{"formula": "Li2Pd", "sg": "P6/mmm", "xc": "r²SCAN", "hyperbolic spectral bandwidth Δ(ħω) [eV]": 0.00, "average interband contribution to Im(ε) in the 800–2500 nm range": 9.2}
{"formula": "Y2ZrIr4Ge3", "sg": "P-4m2", "xc": "r²SCAN", "bare intraband plasma frequency ħω_p [eV]": 3.02, "minimum Drude plasma frequency over polarization directions [eV]": 2.40, "energy of the lowest plasmon mode [eV]": 17.56, "solar absorptance of an opaque sample [%]": 52, "T_lum (film thickness 10 nm) [%]": 29, "hyperbolic spectral bandwidth Δ(ħω) [eV]": 0.00}
{"formula": "ZrPdCuGa", "sg": "F-43m", "xc": "r²SCAN", "4s-projected electron count per Ga site in the occupied bands": 1.2, "E_F-referenced center of mass of the occupied Ga 4s partial DOS [eV]": -7.01, "4p-projected electron count per Ga site in the occupied bands": 2.6, "E_F-referenced center of mass of the occupied Ga 4p partial DOS [eV]": -3.04}
{"formula": "ZrCo3Ge2", "sg": "C2/m", "xc": "r²SCAN", "magnetization M [μB per atom]": 0.00}
{"formula": "Fe3Ni3Si2", "sg": "Pmmm", "xc": "r²SCAN", "logarithmic volume derivative of the magnetic moment": 0.99, "incompressibility K [GPa]": 199}
{"formula": "antifluorite K2O", "xc": "r²SCAN+SOC", "spin splitting ΔE_VB [meV]": 0.00, "k-linear spin-splitting coefficient of the valence band [eV Å]": 0.00, "conduction-band spin splitting Δ_c [meV]": 0.00, "spin-splitting parameter α of the conduction band [eV Å]": 0.00}
{"formula": "SrIr2Zn2B", "sg": "P4/mmm", "xc": "r²SCAN", "D(E_F) [per eV per atom]": 0.37}
{"formula": "Y2Ru3Ga", "sg": "R-3m", "xc": "r²SCAN", "4d-projected electron count per Y site in the occupied bands": 2.0, "E_F-referenced center of mass of the occupied Y 4d partial DOS [eV]": -2.31, "4d-projected electron count per Ru site in the occupied bands": 7.3, "E_F-referenced center of mass of the occupied Ru 4d partial DOS [eV]": -2.37, "4s-projected electron count per Ga site in the occupied bands": 1.1, "E_F-referenced center of mass of the occupied Ga 4s partial DOS [eV]": -7.34}
{"formula": "Co7Pt", "sg": "Fm-3m", "xc": "r²SCAN", "elastic modulus c11 [GPa]": 283, "elastic modulus c12 [GPa]": 172, "elastic modulus c44 [GPa]": 148}
{"formula": "Ni2ZnP", "sg": "Pnma", "xc": "r²SCAN", "real part ε_1 of the complex permittivity for 633 nm light": 2.2, "imaginary relative permittivity (2nk) at 633 nm": 18}
{"formula": "MgMn5I12", "sg": "C2/m", "xc": "r²SCAN+U+rVV10", "E above hull [meV per atom]": 0.0, "ρ [g/cm^3]": 4.94, "formation energy with SOC [eV per atom]": -0.892}
{"formula": "SrCa2", "sg": "Immm", "xc": "r²SCAN", "remark": "metallic, and in good metals electrons carry most of the heat", "ratio of bulk to shear moduli (K/G)": 1.96, "compressional wave velocity [km/s]": 3.65, "shear sound velocity [km/s]": 2.01, "average speed of sound [km/s]": 2.24, "Debye temp. [K]": 184, "theoretical minimum κ_L [W/(m K)]": 0.33}
{"formula": "KHTeOF4", "sg": "P21", "xc": "r²SCAN", "calculated E_g [eV]": 5.83}
{"formula": "Mg3Zr2Pt2", "sg": "R-3m", "xc": "r²SCAN", "bare intraband plasma frequency ħω_p [eV]": 2.40, "minimum Drude plasma frequency over polarization directions [eV]": 2.33, "energy of the lowest plasmon mode [eV]": 14.01, "solar absorptance of an opaque sample [%]": 48, "T_lum (film thickness 10 nm) [%]": 26, "hyperbolic spectral bandwidth Δ(ħω) [eV]": 0.00}
{"formula": "ScAg3Au", "sg": "Cm", "xc": "r²SCAN", "position of the reflectivity dip [nm]": 420, "R at the reflectance dip [%]": 46}
{"formula": "Li2PrCoH8", "sg": "P-3m1", "xc": "r²SCAN", "5d-projected electron count per Pr site in the occupied bands": 1.8, "band center ε_5d − E_VBM of occupied Pr states [eV]": -2.69, "3d-projected electron count per Co site in the occupied bands": 8.0, "band center ε_3d − E_VBM of occupied Co states [eV]": -1.45, "1s-projected electron count per H site in the occupied bands": 1.3, "band center ε_1s − E_VBM of occupied H states [eV]": -3.14}